DFT results

crystal; symmetry; functional; remark; E_mix (ref. Al₄GeO₈ and Sc₄GeO₈, both C2/m) [meV atom⁻¹]
monoclinic ScAl₃GeO₈; Cm, #8; DFT (r2SCAN); doubtful: the cell and its end members may not have kept one structure; 9.728